Ba3Pt3Sn in Cmcm / r2SCAN / optical dielectric constant (real part, 633 nm) 1.7 / absorptive part ε2 of the complex permittivity for 633 nm light 14
Y2SiB3 in Fmmm / r2SCAN / optical dielectric constant (real part, 633 nm) 9.4 / absorptive part ε2 of the complex permittivity for 633 nm light 12
PdVS2 in R3m / r2SCAN / optical dielectric constant (real part, 633 nm) 9.0 / absorptive part ε2 of the complex permittivity for 633 nm light 14
Sc4GeC2S in P-6m2 / r2SCAN / optical dielectric constant (real part, 633 nm) 5.5 / absorptive part ε2 of the complex permittivity for 633 nm light 14